| crystal | symmetry | case | theory | remark | result |
|---|---|---|---|---|---|
| SrAu3Si2(100) slab | C2/m | 7.3 Å film | rev-vdW-DF2 | - | density of states within about 0.2 eV of the Fermi level 0.373 states/eV per atom |
| ordered Hf0.5Zr0.5O2 | I41md | Ta substitutional on Hf (TaHf), 1 in 4 | MACE-MPA-0 (machine-learned potential) | - | substitution energy 2.2 eV |
| LaPd2Al3 | P6/mmm | - | DFT-r2SCAN | - | density of states within about 0.4 eV of the Fermi level 0.456 states/eV per atom |
| CuNiIrS4 | Imma | Al substitutional on Ir (AlIr), 1 in 4 | PET-MAD-S 1.6 (machine-learned potential) | - | substitution energy -1.8 eV |
| ordered In0.25Ga0.375Al0.375Sb | P1 | Te substitutional on Sb (TeSb) (site 6 of 8), 1 in 16 | DFT-PBEsol | doubtful | substitution energy 0.1 eV |
| MoRhCo2 | P3m1 | - | SOGGA | doubtful: it includes the strain energy of another functional's geometry | formation energy 0.1 eV/atom |
| Zr5N2 | P-1 | Hf substitutional on Zr (HfZr) (site 2 of 3), 1 in 20 | OFR2 | doubtful: it includes the strain energy of another functional's geometry | substitution energy 0.0 eV |
| ZrSnS2Te2 | P-3m1 | neutral S vacancy defect (VS), 24-atom cell, from the pure elements | PET-OMat-S (machine-learned potential) | doubtful: it includes the strain energy of another functional's geometry | formation energy 3.1 eV |
| ordered In0.5Ga0.5S0.25Se0.75 | Pm | - | GW (G₀W₀@r2SCAN) | - | calculated widest gap near the Fermi level 1.734 eV; calculated gap between filled and empty levels 1.734 eV |
| Mg2Ir3Zn3(010) slab | Amm2 | 11.8 Å film | DFT-HSE06 | - | density of states within about 0.2 eV of the Fermi level 0.278 states/eV per atom |
| Hf2TaS3Te3 | - | Bi substitutional on Te (BiTe) (site 2 of 3) in a sheet, 1 in 9 | r2SCAN-L | - | density of states within about 0.4 eV of the Fermi level 0.404 states/eV per atom |
| Pt7Ag | Fm-3m | neutral Pt vacancy defect (VPt) (next to 12 Pt), 32-atom cell, Ag-rich | DFT-r2SCAN | - | formation energy 1.4 eV |
| YTlGeBr6(11-20) slab | P312 | 14.4 Å film | DFT-HSE06 | - | mean distance to the nearest neighbour 2.731 Å; distance between the film's outermost nuclei 13.74 Å; shortest distance between two atoms 2.465 Å |
| Mg2VBr6 | C2/m | two-dimensional crystal, 2 layers | TASK | - | ionization potential 5.4 eV |
| NiPdAuZn3 | I4/mmm | - | DFT-HSE06 | - | volume 14 Å³/atom |
| Ni2Sn | P63/mmc | (10-10) surface, 11.0 Å film | SOGGA | - | work function 4.7 eV |
| SnGe | Cm | - | DFT-HSE06 | - | density of states within about 0.4 eV of the Fermi level 0.050 states/eV per atom |
| CuGe2As3 | Cc | - | DFT-r2SCAN | - | volume 22 Å³/atom |
| L12 TiRh3(111) slab | - | 11.0 Å film | DFT (LDA) | - | work function 5.0 eV |
| ordered TaTe1.25S0.75 | Pm | - | DFT (LDA) | doubtful: it includes the strain energy of another functional's geometry | energy of mixing from TaS2 and TaTe2 in the R3m structure -0.420 meV/atom |
| SrMnF6(11-20) slab | R-3m | 7.1 Å film | PBEsol+U | - | electron affinity 6.0 eV |
| Ta2Nb2C5 | Cm | - | DFT-PBEsol | - | density of states within about 0.4 eV of the Fermi level 0.393 states/eV per atom; energy of mixing from Ta4C5 and Nb4C5 in the I4/m structure 0.255 meV/atom |
| NbRhPtCu | I-4m2 | - | DFT (LDA) | doubtful: it includes the strain energy of another functional's geometry | formation energy -0.5 eV/atom |
| Ba2AuCuAs2(11-20) slab | P-6m2 | 11.0 Å film | SG4 | doubtful: it includes the strain energy of another functional's geometry | surface energy 0.7 J/m2 |
| Ca3PdNi | P21/m | (010) surface, 8.3 Å film | optB88-vdW | - | surface energy 1.1 J/m2 |
| HfAsO4F | C2/m | N substituting for O (site 1 of 3), 1 in 16 | DFT-PBEsol | doubtful | calculated widest gap near the Fermi level 2.745 eV |
| SrCa3Mg | Pm-3m | Y substitutional on Sr (YSr), 1 in 6 | DFT-r2SCAN | doubtful: it includes the strain energy of another functional's geometry | substitution energy 0.4 eV |
| β-KSiH3 | Pnma | Ga substitutional on Si (GaSi), 1 in 8 | MS0 | doubtful: it includes the strain energy of another functional's geometry | substitution energy 0.9 eV |
| AuAlS2 | P2/c | (110) surface, 15.7 Å film | HISS | - | calculated band gap 2.0 eV |
| RbCaH2F | P4/mmm | K substituting for Rb, 1 in 6 | DFT-HSE06 | - | calculated widest gap near the Fermi level 4.260 eV; calculated gap between filled and empty levels 4.260 eV |
| CaTi2IrO8 | Cmmm | - | rev-vdW-DF2 | - | density of states within about 0.4 eV of the Fermi level 0.416 states/eV per atom |
| YLuS3(110) slab | Cmcm | 10.7 Å film | r2SCAN+rVV10 | - | ionization potential 5.5 eV |